First-principles data

Calculations on a neutral Ba-on-Sr antisite defect (Ba_Sr) in BaSrIn2O5 in Cc (calculated in a cell of 36 atoms) with DFT (PBE) yield an average outward displacement of the defect's nearest neighbors of 0.082 angstrom and a largest host-atom relaxation distance of 0.202 angstrom.